Computed values

crystal	system	method	remark	principal ⁷⁷Se hyperfine coupling constant (smallest in magnitude) [MHz]	⁷⁷Se A-tensor principal component (middle by magnitude) [MHz]	principal value of A(⁷⁷Se) with the largest magnitude [MHz]
low quartz (SiO2)	substitutional Se impurity at the O site, charge -1, spin 1/2, about C1 symmetry, nucleus: Se with 2 Si at 2.15 to 2.43 Å, part of the defect, 2.43 Å from the atom with the most spin	HSE06	this charge is never the stable one; the isotropic part lacks core polarization; in a test radical the isotropic part was over 25% off the all-electron value	88.5	94.2	467